trigonal TaCo2NiSi5 (11-20) [P3m1], film 7.6 angstroms in thickness; DFT (r2SCAN); DOS near E_F (about ±0.2 eV): 0.452 states/eV per atom
Au2Cu2SnBi [I4mm], (100) surface, 8.4 Å film; DFT (PBEsol) (remark: doubtful); DOS near E_F (about ±0.2 eV): 0.362 states/eV per atom